- amorphous InGaZnO4 of low density (5.53 g/cm³), O atom (of a hydroxyl; neighbours Zn at 1.96 Å (which has 5 O), In at 2.14 Å (5 O); H at 0.987 Å; 0.99 Å from the defect) at interstitial H (charge -1; as a hydroxyl; nearest metals Zn at 2.3 Å, In at 2.6 Å, Zn at 2.9 Å, In at 2.9 Å and Ga at 2.9 Å): r²SCAN (remark: such values missed their lab check; a learned potential made the glass; metals trap two of the electrons, and in HSE06 such forms are almost never as stable as charge +1) electric quadrupole coupling constant C_Q of the O-17 nucleus -5.15 MHz, quadrupolar asymmetry parameter η_Q 0.74
- zinc blende AlN with La on 16.7% of the cation sites, stress-free, one quasi-random Al40La8N48 cell: HSE06 on r2SCAN+rVV10 geometries (remark: not checked against measurements) relative energy with respect to the wurtzite phase 1.4 meV per formula unit
- neutral Cu atom interacting with a neutral Ir atom in vacuum, lowest state found, E(AB) − E(A) − E(B): scalar-relativistic PBE0 (remark: not checked against measurements) interaction energy at a separation of 0.8 Å 434.3 eV, interaction energy at a separation of 0.9 Å 257.1 eV
- β-Si₃N₄(0001) surface terminated with 6.0 NH₂ and 6.0 NH per nm², band of the scissor of NH2 bonded to Si (one mode per cell) at the reacting site before the step N-MoCl4* + NH3 → N-MoCl3(NH2)* + HCl (earlier: MoCl5 binds at N-H and loses Cl as HCl; one surface proton had also moved), 1.5 nm² supercell: rev-vdW-DF2 (remark: not checked against measurements) out-of-plane IR intensity per cell 20 km/mol
- Hf₀.₅Zr₀.₅O₂:(Nb,N) in the polar Pca2₁ phase, 12.5% cation-site Nb and 6.25% anion-site N, stress-free, one SQS (Hf₁₄Zr₁₄Nb₄O₆₀N₄), homogeneous switching, polar layers become spacers and spacers become polar: r2SCAN+rVV10 (remark: this method missed its lab check; another path to the same state is lower; real films switch at far lower fields) homogeneous-switching coercive field from the path's steepest slope, forward 14.4 MV/cm, intrinsic switching field from the maximum slope of the energy path, backward 11.4 MV/cm
- F-covered α-cristobalite SiO₂(101) (4.9 F atoms/nm²), recoil ejection of O from the surface, kick 25° from the outward normal at a random open azimuth to the O atom, which has 2 O-Si bonds to the surface and lies 1.42 Å below the highest atom, 1.63 nm² cell at 0 K: r²SCAN (remark: not checked against measurements) neutral O removal energy at frozen geometry 9.50 eV
- amorphous Al₂O₃ with 7.2 OH/nm², reaction O-H* + MoCl5 → O-MoCl4* + HCl at a full inhibitor layer of butylsilane (bound by SiH3(nBu) + H* → SiC4H11* + H2; 2.7 per nm²), less one molecule per cell,, 1.11 nm² supercell, gas pressure 10 Pa: transition-state theory on optB88-vdW//r2SCAN+rVV10 (remark: not checked against measurements; one patch of a glass that a learned potential made; the slab has a lower form; with estimated vibrations) Arrhenius activation energy E_a with the adsorbed state as initial state, T = 400 °C 0.98 eV, log k (base 10, k in s⁻¹) for the surface reaction from the adsorbed state at 400 °C 5.8, log10(k_−1/s⁻¹) for the reverse step at 400 °C 11.4, log10 γ (γ = reaction probability per collision) at 400 °C -2.7
- N in place of one Ni atom 3.3 Å below the Ni/Si-terminated NiSi(010) surface, axes b < a < c, N relaxes off the site: BEEF-vdW on rescaled rev-vdW-DF2 geometries (remark: the same calculation in rev-vdW-DF2 missed its lab check on pure metals) energy to replace one nickel atom with nitrogen, referred to gaseous NH₃ less 3/2 H₂ and to ferromagnetic solid nickel 2.72 eV, segregation energy relative to the equivalent site 5.0 Å below the surface (negative if this site is favored) -0.28 eV
- clean Ru(0001), C atom (bonded to 2 H and O, and to Ru of the surface) of intact adsorbed HCHO, adsorbed at a surface density of 0.99 × 10¹⁴ per cm²: r2SCAN+rVV10 bond length d(C-H) 1.10 Å, bond length d(C-O) 1.40 Å, adsorbate–substrate bond distance d(C–Ru) 2.12 Å, height along the surface normal, measured from the adsorbate-free slab's topmost heavy atom 2.0 Å
- gas-phase reaction NbCl4 → NbCl3 + Cl: a collision-limit estimate on r2SCAN-D4//PBE0-D3(BJ) (remark: not checked against measurements) common logarithm of an upper bound on the high-pressure-limit rate constant in s⁻¹ at 200 °C -28.5, common logarithm of an upper bound on the high-pressure-limit rate constant in s⁻¹ at 300 °C -20.5, common logarithm of an upper bound on the high-pressure-limit rate constant in s⁻¹ at 400 °C -14.9
- clean TiN(100), reaction [C4H7O]* + RuCp2 → C5H5* + [C4H7O]Ru(C5H5)* (RuCp2 = bis(cyclopentadienyl)ruthenium) at a full inhibitor layer of butanal (bound by butanal → C4H7O* + ½ H2; 5.6 per nm²), 1.78 nm² supercell, gas pressure 10 Pa: transition-state theory on r2SCAN+rVV10 (remark: not checked against measurements; from a constrained structure, not a true saddle; with estimated vibrations) log10(ν / s⁻¹) of the reaction out of the adsorbed state at 250 °C 12.8, log k (base 10, k in s⁻¹) for the surface reaction from the adsorbed state at 250 °C -42.0
- a-SiCN:H (39 at.% H, Si₃₆N₂₂C₂₈H₅₄), reaction Si-N + H2O → Si-OH + H-N of one molecule with one Si-N bond, at one 1.79 Å bond picked for a low product, with the attacked Si bonded to 4 N, and the leaving N to 3 Si at angles of 112° and 127° to the bond, before the molecule comes: r2SCAN+rVV10 (remark: the glass is a bond-switching model) Bader charge on the attacked Si atom 3.08 e, q_Bader(leaving N) -2.32 e
- amorphous phase of In-Ga-Zn-O with 4:2:3 cation stoichiometry, In atom (neighbours O at 2.07, 2.11, 2.12 and 2.13 Å; H at 1.89 Å; nearest metal In at 3.25 Å; 1.89 Å from the defect) at an O vacancy holding one H (charge +1; as H on metal; the missing O was bonded to 3 In and 1 Zn; nearest metals In at 2.1 Å, In at 2.3 Å, Zn at 2.4 Å, In at 2.7 Å and Zn at 3.1 Å): LAK ΔSCF on r2SCAN geometries (remark: not checked against measurements; a learned potential made the glass; without the cell's charged background, about 0.2 eV higher per unit of positive charge) core-electron binding energy shift ΔCEBE of In 3d from the In mean in the defect-free film -0.12 eV
- AlMe3 adsorbed on fluorinated wurtzite ZnO(10-10), with 11.9 F per nm², molecular adsorption, coverage 0.75 nm⁻²: ωB97M-V//r2SCAN+rVV10 (remark: not checked against measurements; counts from the monomer, though the vapour can be largely dimers; the surface is metastable, as it has a lower form; a bond of the surface opens) ΔE_ads (negative means binding) -1.55 eV
- gaseous ZrClBr⁺, doublet, cation of: bromochlorozirconium: ωB97X-D3(BJ) harmonic frequency 1 of 3 (lowest to highest) 80 cm^-1, harmonic frequency 2 of 3 (lowest to highest) 346 cm^-1, harmonic frequency 3 of 3 (lowest to highest) 472 cm^-1
- gas-phase dissociative electron attachment e⁻ + Nb(NtBu)F2 → NbF2 + NtBu⁻: ωB97M-V//ωB97X-D3(BJ) (remark: not checked against measurements) thermochemical threshold at 0 K 4.80 eV
- bond-breaking step that turns adsorbed CH₃NH into adsorbed CH₃N plus hydrogen adatom on Al/Ir-terminated IrAl(110): optB88-vdW//rev-vdW-DF2 (remark: not checked against measurements) Δ_rE for separately adsorbed species -0.28 eV
- amorphous phase of In-Ga-Zn-O with 2:2:1 cation stoichiometry, O atom (bonded to 1 In, 1 Ga and 1 Zn; 3.82 Å from the defect) at interstitial H (charge -1; as H on metal; nearest metals Ga at 1.6 Å, In at 2.5 Å, Zn at 3.3 Å, Zn at 3.3 Å and In at 3.3 Å): LAK on r2SCAN geometries (remark: such values missed their lab check; a learned potential made the glass; usually not the lowest form at this charge) electric quadrupole coupling constant C_Q of the O-17 nucleus 4.19 MHz
- pre-reactive complex for gas-phase ligand exchange between SiH₂Cl₂ and AlCl₃ to form SiHCl₃ and AlHCl₂, S = 0: ωB97X-D3(BJ) Si-H internuclear distance for the bond broken in going from reactants to products 1.47 Å, Si-H Mayer bond order (bond broken by the reaction) 0.94, Al-Cl internuclear distance for the bond broken in going from reactants to products 2.11 Å, Al-Cl Mayer bond order (bond broken by the reaction) 1.11, Si–Cl distance (bond formed in the reaction) 3.27 Å, MBO(Si–Cl) for the bond formed during the reaction 0.08
- dissociative electron capture by gaseous SbOBr₃ to give SbOBr₂⁻ and atomic bromine: ωB97M-V//ωB97X-D3(BJ) (remark: not checked against measurements) thermochemical threshold at 0 K -2.05 eV
- cubic NiSi₂ in Fm3̄m, disorder due to antisite defects, S_LRO = 0.74, versus 1 for the ordered crystal and 0 for random site occupancy: GGA-PBEsol typical nearest-neighbor distance d(Ni–Ni) 2.53 Å, typical d_NN(Ni→Si) 2.28 Å, typical nearest-neighbor distance d(Si–Si) 2.51 Å
- Y-substituted wurtzite AlN (8.33% cation-site substitution), (0001) layer biaxially strained by -2%, one Al₄₄Y₄N₄₈ quasirandom cell, no configurational averaging: r²SCAN (remark: not checked against measurements) longitudinal bulk acoustic wave velocity along the c axis, open circuit 10.44 km/s
- HfO₂ (polar orthorhombic Pca2₁) doped with Cr on 12.5% of the cation sublattice and charge-balanced by vacancies on 3.12% of O sites, zero stress, single Hf₂₈Cr₄O₆₂ SQS, single domain, axis 1 ∥ long axis, axis 3 ∥ P (fluorite reference): GGA-PBEsol (remark: not checked against measurements) elastic stiffness coefficient c44 (Voigt notation) 77 GPa, elastic stiffness coefficient c55 (Voigt notation) 71 GPa, elastic stiffness coefficient c66 (Voigt notation) 103 GPa
- H-passivated Si(001)-(2×1), reaction SiHCl3(g) + H* → SiHCl2* + HCl(g) (exchange with a surface group; the two bonds swap partners) at a surface Ge atom next to Ge, surface cell area 2.36 nm²: r2SCAN+rVV10 (remark: not checked against measurements) energy of adsorption before reaction, with negative values for bound states -0.30 eV, overall reaction energy, from separated reactants to separated products 0.47 eV, ΔE_rxn from the separated reactants to the adsorbed products, prior to desorption 0.31 eV, ΔE_des of the gaseous product 0.16 eV